Computed values

With r²SCAN+rVV10, we obtain for trifluoroacetylacetone (enol) adsorbed on bare Co(0001) (molecular adsorption, coverage 1.19 nm⁻²) an adsorbate charge state from Bader charge analysis (net charge, electron gain negative) of -1.02 e, a Δφ upon adsorption of -0.76 eV and an absolute value of the Hirshfeld magnetic moment on the adsorbate of 0.10 μ_B.